We ran phonons alone in PBEsol, at 300 K on HfCu₂ [#139] and found that its mean free path of electrons at 300 K is 6.9 nm.